First-principles data

## GaAl3P4 (space group P-43m), interstitial Mn, an ordered alloy
DFT (r2SCAN) results
d$_{min}$(Mn–P), q = +2: 2.40 Å
d$_{min}$(Mn–P), q = +1: 2.39 Å
d$_{min}$(Mn–P), q = 0: 2.37 Å

## single Hf adatom at a type-A step edge (square microfacet) of Ir(111)
r2SCAN+rVV10 results
d$_{NN}$(Ir) at the step foot: 2.57 Å
Bader atomic charge at the step foot: 1.67 e
absolute value of the Hirshfeld magnetic moment at the step's foot: 0.00 μB

## Ta (space group Im-3m), interstitial S at the 1/2⟨111⟩ edge dislocation, Burgers vector 1/2⟨111⟩, line along ⟨112⟩, glide plane (110), one defect per 8.0 Å of line
DFT-PBEsol results
nearest-neighbor distance of S at the dislocation core: 2.32 Å
net charge of S at the dislocation core from Löwdin population analysis: 0.13 e
distance from the dislocation core center to the most stable site: 1.5 Å
percentage excess in Voronoi volume at its preferred site in the pristine core: 4.9 %

## Ru(0001)/w-AlN(0001)/Ru(0001) junction in short circuit, 16 cation planes thick, hcp Ru strained to fit the film, abrupt single-domain model
r2SCAN+rVV10 results
remark: this method missed its lab check; sensitive to the k-mesh; includes any change in the interface's bonding
Φ$_{n}$(P away from electrode) − Φ$_{n}$(P toward electrode): -0.12 eV
effective electrode screening length (λ$_{eff}$): -0.004 Å

## the reaction AlI3* → AlI2* + I* on Al-terminated Al3Ti(110) precovered with 17.1 Al per nm², 1.4 nm² cell
harmonic transition-state theory on RPBE//rev-vdW-DF2 results
remark: the surface itself rearranges; may be too fast, as any rise to the separated fragments isn't counted
log10(k$_{1}$/s⁻¹), forward step, T = 200 °C: 12.5
log10(k$_{1}$/s⁻¹), forward step, T = 300 °C: 12.5
log10(k$_{1}$/s⁻¹), forward step, T = 400 °C: 12.5

## monoclinic HfO$_{2}$ (space group P2$_{1}$/c), Ca-S pair ($\mathrm{Ca_{Hf}}$–$\mathrm{S_{O}}$), charge state +1, total spin 1/2, O site with CN = 3 (avg. O–Hf 2.08 Å), point group ≈ C1
hybrid DFT (HSE06) results
remark: this charge is never the stable one
net spin magnetization summed over all Ca sites: 0.02 electrons
net spin magnetization summed over all Hf sites: 0.01 electrons
net spin magnetization summed over all O sites: 0.49 electrons
net spin magnetization summed over all S sites: 0.48 electrons

## S on the Si site at the tetragonal MoSi$_{2}$(110)/O-terminated α-quartz SiO$_{2}$(0001) coincidence interface, 1.59 nm² of interface per solute atom, surface cell ratio 9:7, relative rotation 19°, residual SiO$_{2}$ strain 4.4% / 4%
RPBE results
remark: the same calculation in r2SCAN missed its lab check; an idealized interface, with no sites tried inside the SiO2; the partner has distorted; the conductor would break within itself first; the fracture surfaces are metastable; the bare oxygen-rich face may have a lower form
solute-induced change in the work of separation per solute atom in the Rice-Wang model, solute on the MoSi$_{2}$ side after fracture (negative = embrittling): -1.33 eV

## the reaction H2O* → OH* + H* on Ru(0001) precovered with 1.3 dmpd per nm², 1.59 nm² cell, dmpd: 2,4-dimethylpentadienyl
harmonic transition-state theory on rev-vdW-DF2 results
remark: this method missed its lab check on clean surfaces' barriers
log10(k$_{1}$/s⁻¹), forward step, T = 200 °C: 7.3
log10(k$_{1}$/s⁻¹), forward step, T = 300 °C: 8.1
log10(k$_{1}$/s⁻¹), forward step, T = 400 °C: 8.7
300 °C reverse rate constant per site at unit coverages, log10(k/s⁻¹): 4.1

## GaAs (space group F-43m), Si on Ga's site at the Ga core of the perfect 60° dislocation, Burgers vector 1/2⟨110⟩, line along ⟨110⟩, glide plane (111), core structure: glide set, with a 5/7 ring and a single period, one defect per 16.0 Å of line
DFT (r2SCAN) results
remark: this method missed its lab check in Si; includes the potential of a charged line, which depends on the cell
defect–dislocation binding energy at E$_{F}$ = E$_{V}$ + 0.16 eV, positive for attraction: 0.40 eV
defect–dislocation binding energy at E$_{F}$ = E$_{V}$ + 0.72 eV, positive for attraction: 0.96 eV

## amorphous In-Zn-O with In:Zn = 1:5, O atom (of a hydroxyl; neighbours Zn at 1.97 Å (which has 4 O), Zn at 2.09 Å (4 O), Zn at 2.22 Å (5 O); H at 0.993 Å; 0.99 Å from the defect) at interstitial H (charge +1; as a hydroxyl; nearest metals Zn at 2.3 Å, Zn at 2.4 Å, Zn at 2.5 Å, Zn at 2.5 Å and Zn at 2.8 Å), broadened by 1 eV, energy scale aligned to the experimental peak of ZnO
LAK with a full core hole on r2SCAN geometries results
remark: not checked against measurements; a learned potential made the glass
O K-edge XAS cross section at the maximum of the sole peak: 1.38 Mb

## amorphous In-Zn-O with In:Zn = 2:1, O atom (bonded to 4 In at 2.13 to 2.40 Å), quenched structure 7, no defects
r2SCAN with semicore states results
remark: such values missed their lab check; a learned potential made the glass
C_Q(¹⁷O): 2.10 MHz

## Ga1 Sb1 (space group F$\bar{4}$3m), (111) equi-biaxial tensile straining with free Poisson relaxation perpendicular to the plane
HSE06 on r2SCAN geometries results
remark: on a coarse k-mesh that may miss the band edges
band-gap energy at the highest point of the r2SCAN stress–strain curve: 0.00 eV

## HfO2/SiO2 on Si0.75Ge0.25(001) strained to Si, Si atom (bonded to 1 O at 1.68 Å, 1 N at 1.70 Å, 1 Si at 2.31 Å and 1 Ge at 2.33 Å; bonded to the added N; 0.7 Å into the Si0.75Ge0.25 from the Si0.75Ge0.25/SiO2 interface at the channel's upper face) at a Si dangling bond (backed by one Ge, one O and one Si) with added NH2 (charge 0; 0.3 Å into the amorphous SiO2 from the Si0.75Ge0.25/SiO2 interface at the channel's upper face) in a stack
hybrid DFT (HSE06) results
remark: one small model of the interface; the alloy is an ordered stand-in
Si IAO charge (ground state): 0.97 e

## N on O's site with added F near the interface of amorphous Al2O3 on amorphous InGaZnO4, 0.2 Å into the amorphous InGaZnO4 from interface 1
TASK results
remark: one site in one model; a metastable level in HSE06; the glass itself may hold the carrier; includes a wider rearrangement of the stack; its depth differs with its charge; the same calculation in HSE06 missed its lab check
(+3/+2) charge transition level above the VBM of amorphous InGaZnO$_{4}$: 1.89 eV

## fluorosilicate glass (SiOF) with 7% F (modelled as Si36F8O68), reaction Si-F + H2S → Si-SH + HF of one molecule with one Si-F bond, at one 1.58 Å bond picked as typical, with the attacked Si bonded to F at 1.58, O at 1.60, O at 1.62 and O at 1.62 Å, and the leaving F to 1 Si
r2SCAN+rVV10 results
remark: this method missed its lab check on reaction energies; the glass is a bond-switching model
Δ$_{r}$G at 25 °C and gas partial pressures of 1 bar each, with the by-product released as a gas: 1.17 eV
Δ$_{r}$G at 400 °C and gas partial pressures of 1 bar each, with the by-product released as a gas: 1.21 eV
Δ$_{r}$G at 900 °C and gas partial pressures of 1 bar each, with the by-product released as a gas: 1.25 eV

## uncovered TiN(100), band of the Ti-N stretch of N bonded to Mo and five Ti (one mode per cell) at the reacting site after the step MoO2Cl2 → MoO2Cl* + Cl*, 1.2 nm² surface cell
rev-vdW-DF2 results
remark: the product may have lower forms
average length of the stretching bonds: 2.189 Å